With GGA-PBEsol, we obtain for a (1 0 0)-oriented Mo1 Nb1 surface (space group P4/nmm, No. 129) (4.5 Å thick layer) a density of states N(E) averaged over approximately E_F ± 0.2 eV of 1.102 states/eV per atom. Calculations on Ba3 Ca1 Mg2 (space group P4/mmm, No. 123) with r²SCAN yield a density of states N(E) averaged over approximately E_F ± 0.2 eV of 1.062 states/eV per atom. Calculations on a (11-20)-oriented As2 Cr1 La1 surface (space group R-3m, No. 166) (6.0 Å thick layer) with GGA-PBEsol yield a density of states N(E) averaged over approximately E_F ± 0.2 eV of 0.625 states/eV per atom, a spin polarization P close to the Fermi level of 57.28 % and a largest atomic spin magnetic moment of 2.947 μ_B. With r²SCAN+rVV10, we obtain for the (10-10) surface of YNiSn (space group P-62m) (6.2 Å film) a density of states N(E) averaged over approximately E_F ± 0.2 eV of 0.730 states/eV per atom. With TM, we obtain for a (1 0 0)-oriented Al2 Mo2 Ti1 surface (space group P4/mbm, No. 127) (6.7 Å thick layer) a density of states N(E) averaged over approximately E_F ± 0.2 eV of 0.854 states/eV per atom. Calculations on a (0 1 0)-oriented Ir5 Ta1 surface (space group Cmmm, No. 65) (11.6 Å thick layer) with HSE yield a density of states N(E) averaged over approximately E_F ± 0.2 eV of 0.683 states/eV per atom. Calculations on a (1 1 0)-oriented triclinic RhBi2 surface (9.7 Å thick layer) with r²SCAN yield a density of states N(E) averaged over approximately E_F ± 0.2 eV of 0.343 states/eV per atom. With HSE, we obtain for Sc2FeAl4Ge2 (space group I4/mmm) a density of states N(E) averaged over approximately E_F ± 0.2 eV of 0.297 states/eV per atom.